amorphous InGaZnO4 of low density (4.75 g/cm³), O atom (bonded to 1 In, 1 Ga and 1 Zn at 1.83 to 2.09 Å), defect-free, quenched sample 8; LAK on r2SCAN geometries (remark: such values missed their lab check; a learned potential made the glass); oxygen-17 quadrupolar coupling C_Q -3.17 MHz